Within r2SCAN+rVV10, the (013) surface of Sc2TeSe2 (Fddd) (atoms: as cut) is found to have a semilocal ionisation energy of 4.20 eV and a semilocal electron affinity of 4.07 eV.

A (100)-oriented surface of Al4 C1 O4 (Cmc2₁, #36) was studied in r2SCAN+rVV10, where its semilocal ionisation energy equals 6.75 eV and its semilocal electron affinity equals 2.49 eV.

A (010)-oriented surface of As1 In3 Te3 (Cm, #8) (atoms: as cut) was studied in r2SCAN+rVV10, where its semilocal ionisation energy equals 4.56 eV and its semilocal electron affinity equals 4.45 eV.

Within r2SCAN+rVV10, a (120)-oriented surface of ordered Hg₀.₂Cd₀.₈Te (I4̄, #82) is found to have a semilocal ionisation energy of 5.42 eV and a semilocal electron affinity of 4.59 eV.

A (010)-oriented surface of Ca1 O4 Y2 (Pnma, #62) (against: GaN) was studied in r²SCAN, where its semilocal ionisation energy equals 4.56 eV and its semilocal electron affinity equals 0.30 eV.

A (112̄0)-oriented surface of Ge1 O6 Rb2 Te1 (R3, #146) was studied in r2SCAN+rVV10, where its semilocal ionisation energy equals 6.30 eV and its semilocal electron affinity equals 2.77 eV.

Within r²SCAN, a (001)-oriented surface of Ba1 Ga4 O7 (C2/c, #15) (remark: about 1.2 eV less on a face of like energy) is found to have a semilocal ionisation energy of 6.33 eV and a semilocal electron affinity of 3.24 eV.

Within r2SCAN+rVV10, the (110) surface of NdTa2O6F (Imma) (atoms: as cut) (remark: 4f levels left out) is found to have a semilocal ionisation energy of 8.74 eV and a semilocal electron affinity of 5.05 eV.

Within r2SCAN+rVV10, the (0001) surface of Ga4GeC4 (P63mc) (atoms: as cut) is found to have a semilocal ionisation energy of 3.02 eV and a semilocal electron affinity of 2.06 eV.

A (100)-oriented surface of Ag1 In1 Se4 Sn1 (I4̄, #82) was studied in r2SCAN+rVV10 (remark: about 0.5 eV less on a face of like energy), where its semilocal ionisation energy equals 6.57 eV.